{"formula": "WMoRu4Rh2", "sg": "Amm2, no. 38", "case": "at the lattice parameters of WMoRu4Ag2", "xc": "HSE06", "D(E) averaged from about 0.2 eV below to about 0.2 eV above EF [states/eV per atom]": 0.480}
{"formula": "IrPt2Cu", "sg": "Pmmm, no. 47", "xc": "HSE06", "D(E) averaged from about 0.2 eV below to about 0.2 eV above EF [states/eV per atom]": 0.714, "⟨vF⟩ [10⁵ m/s]": 3.757}
{"formula": "tin(II) selenide", "sg": "Fmm2, no. 42", "case": "under 4 GPa pressure", "xc": "HSE06", "D(E) averaged from about 0.2 eV below to about 0.2 eV above EF [states/eV per atom]": 0.083}
{"formula": "SrPd4Ag", "sg": "F-43m, no. 216", "xc": "WC", "D(E) averaged from about 0.2 eV below to about 0.2 eV above EF [states/eV per atom]": 0.661}
{"formula": "Nb2Ga", "sg": "P-62m, no. 189", "case": "at the lattice parameters of Nb2Si", "xc": "r²SCAN+SOC", "D(E) averaged from about 0.2 eV below to about 0.2 eV above EF [states/eV per atom]": 0.576}
{"formula": "RuCu3", "sg": "P-6m2, no. 187", "xc": "HSE06", "D(E) averaged from about 0.2 eV below to about 0.2 eV above EF [states/eV per atom]": 0.497}
{"formula": "Hf2CoN", "sg": "Cmcm, no. 63", "xc": "r2SCAN", "D(E) averaged from about 0.2 eV below to about 0.2 eV above EF [states/eV per atom]": 0.624}
{"formula": "HfCuNi", "sg": "I4mm, no. 107", "case": "at the lattice parameters of HfPdNi", "xc": "AM05", "D(E) averaged from about 0.2 eV below to about 0.2 eV above EF [states/eV per atom]": 0.415, "⟨vF⟩ [10⁵ m/s]": 4.722}
{"formula": "SrMg2Al2", "sg": "I4/mmm, no. 139", "case": "at the lattice parameters of SrMg2In2", "xc": "optB86b-vdW", "D(E) averaged from about 0.2 eV below to about 0.2 eV above EF [states/eV per atom]": 0.503}
{"formula": "Ti2AlN", "sg": "P63/mmc", "case": "+1% uniaxial strain along [1-100]", "xc": "r2SCAN", "D(E) averaged from about 0.2 eV below to about 0.2 eV above EF [states/eV per atom]": 0.454, "energy relative to the unstrained structure [meV per atom]": 1.200, "tension-positive uniaxial stress [GPa]": 2.968}
{"formula": "TiTa2Nb3", "sg": "P4/mmm, no. 123", "case": "-3% [110] uniaxial strain", "xc": "r2SCAN", "D(E) averaged from about 0.2 eV below to about 0.2 eV above EF [states/eV per atom]": 1.602, "energy relative to the unstrained structure [meV per atom]": 4.411, "tension-positive uniaxial stress [GPa]": -2.624}
{"formula": "Pd3In", "sg": "Pmmn", "xc": "r²SCAN+rVV10", "D(E) averaged from about 0.2 eV below to about 0.2 eV above EF [states/eV per atom]": 0.348}
{"formula": "Cu", "sg": "Fm-3m", "case": "+5.4% shear strain between [001] and [110]", "xc": "PBEsol", "D(E) averaged from about 0.2 eV below to about 0.2 eV above EF [states/eV per atom]": 0.298, "⟨vF⟩ [10⁵ m/s]": 10.87, "free-carrier plasma energy averaged over all directions [eV]": 9.116, "orientation-averaged ρλ product [10⁻¹⁶ Ω m²]": 6.484, "shearing stress (τ) [GPa]": 5.067, "lab value": "unstrained Cu (Fm-3m): plasma energy 9 eV (approximate, Drude plasma energy)"}
{"formula": "Sr2NiCuSb2", "sg": "P-6m2, no. 187", "case": "(0001) in-plane biaxial strain of -2.4%", "xc": "r²SCAN+rVV10", "D(E) averaged from about 0.2 eV below to about 0.2 eV above EF [states/eV per atom]": 0.384, "energy relative to the unstrained structure [meV per atom]": 15.53, "⟨σ∥⟩ (tension positive) [GPa]": -4.380}
{"formula": "Ir5Rh", "sg": "P4/mmm, no. 123", "xc": "HSE06", "D(E) averaged from about 0.2 eV below to about 0.2 eV above EF [states/eV per atom]": 0.741}
{"formula": "MgGe2", "sg": "R-3m", "xc": "TM", "D(E) averaged from about 0.2 eV below to about 0.2 eV above EF [states/eV per atom]": 0.258, "⟨vF⟩ [10⁵ m/s]": 7.781}
{"formula": "Ca2PdRh", "sg": "Fm-3m, no. 225", "case": "at the lattice parameters of Ca2PdAu", "xc": "revTPSS", "D(E) averaged from about 0.2 eV below to about 0.2 eV above EF [states/eV per atom]": 0.400}
{"formula": "MgLaAg2Cu2", "sg": "P-3m1, no. 164", "xc": "PBEsol", "D(E) averaged from about 0.2 eV below to about 0.2 eV above EF [states/eV per atom]": 0.403, "Hill shear modulus [GPa]": 27.16, "Hill-averaged Young's modulus [GPa]": 73.06, "elastic tensor component C11 [GPa]": 133.3, "elastic tensor component C12 [GPa]": 85.10, "elastic tensor component C13 [GPa]": 46.12}
{"formula": "Lu2PdAg", "sg": "P4/mmm", "xc": "r2SCAN", "D(E) averaged from about 0.2 eV below to about 0.2 eV above EF [states/eV per atom]": 0.628, "⟨vF⟩ [10⁵ m/s]": 6.204}
{"formula": "ZrAl2Ge", "sg": "I4/mmm, no. 139", "xc": "MS1", "D(E) averaged from about 0.2 eV below to about 0.2 eV above EF [states/eV per atom]": 0.393, "⟨vF⟩ [10⁵ m/s]": 5.325}
{"formula": "TiMo7", "sg": "P4/mmm, no. 123", "case": "-3% biaxial strain in (001), no Poisson relaxation", "xc": "HISS", "remark": "doubtful: the k-mesh, or the interpolation on it, may be too coarse", "D(E) averaged from about 0.2 eV below to about 0.2 eV above EF [states/eV per atom]": 0.407}
{"formula": "Sc3Zn2Ge", "sg": "P-3m1, no. 164", "xc": "LDA", "D(E) averaged from about 0.2 eV below to about 0.2 eV above EF [states/eV per atom]": 0.569}
{"formula": "CoPdGe4", "sg": "R-3m, no. 166", "case": "(0001) in-plane biaxial strain of -3%", "xc": "r²SCAN+rVV10", "D(E) averaged from about 0.2 eV below to about 0.2 eV above EF [states/eV per atom]": 0.292, "⟨σ∥⟩ (tension positive) [GPa]": -2.259}
{"formula": "Y2GeC", "sg": "R-3m, no. 166", "xc": "r2SCAN", "D(E) averaged from about 0.2 eV below to about 0.2 eV above EF [states/eV per atom]": 0.236, "⟨vF⟩ [10⁵ m/s]": 7.077}